Calculated properties

crystal	symmetry	case	functional	remark	result
W-for-Cu substitution in amorphous Cu50Zr50	-	unweighted average over sites	r²SCAN	a learned potential made the glass	magnetic moment of W 0 μB; distance from W to its nearest atom 2.58 Å
iridium	Fm-3m	tungsten as a solute on the (111) face, W adsorbed against a close-packed step (type B, triangular microfacet), adatom spacing 8.1 Å along the step, unreconstructed vicinal (332) with 12.5 Å terraces	PBEsol	-	magnetic moment of W 0.0 μB